Q: What does r2SCAN+rVV10 give for TeO2 (101) [P4_12_12]/Ta (100) [Im-3m] (remark: an idealized interface; this method failed its lab check)?
A: The inverse interface capacitance with frozen ions is 0.0 m²/F and the added equivalent oxide thickness with frozen ions is 0.0 Å.

Task: estimate the r2SCAN+rVV10 result for SiO2 (001) [P4_12_12]/Cu (100) [Fm-3m] (remark: an idealized interface; this method failed its lab check).
Answer: inverse interface capacitance with frozen ions -2.5 m²/F and added equivalent oxide thickness with frozen ions -0.9 Å

Q: What does r2SCAN+rVV10 give for LaOCl (001) [P4/nmm]/RuAl (100) [Pm-3m] (remark: an idealized interface; this method failed its lab check)?
A: The inverse interface capacitance with frozen ions is -2.8 m²/F and the added equivalent oxide thickness with frozen ions is -1.0 Å.

Task: estimate the r2SCAN+rVV10 result for LaOBr (001) [P4/nmm]/Ag (100) [Fm-3m] (remark: carriers leaked into the film; an idealized interface; this method failed its lab check).
Answer: inverse interface capacitance with frozen ions 0.8 m²/F and added equivalent oxide thickness with frozen ions 0.3 Å

Q: What does r2SCAN+rVV10 give for LaAlO3 (110) [Pm-3m] (distorted by relaxation)/SrRuO3 (100) [Pnma] (remark: an idealized interface; this method failed its lab check)?
A: The inverse interface capacitance with frozen ions is 2.3 m²/F and the added equivalent oxide thickness with frozen ions is 0.8 Å.

Task: estimate the r2SCAN+rVV10 result for ZrO2 (100) [Pca2_1]/Mo (100) [Im-3m] (remark: an idealized interface; this method failed its lab check).
Answer: inverse interface capacitance with frozen ions -1.5 m²/F and added equivalent oxide thickness with frozen ions -0.5 Å

Q: What does r2SCAN+rVV10 give for P21/c La2SiO5(010) on Fm-3m Rh(111) (remark: an idealized interface; this method failed its lab check)?
A: The inverse interface capacitance with frozen ions is 0.5 m²/F and the added equivalent oxide thickness with frozen ions is 0.2 Å.

Task: estimate the r2SCAN+rVV10 result for Aea2 Si2CN4(100) on Pm-3m NiAl(110) (remark: an idealized interface; this method failed its lab check).
Answer: inverse interface capacitance with frozen ions -1.9 m²/F and added equivalent oxide thickness with frozen ions -0.7 Å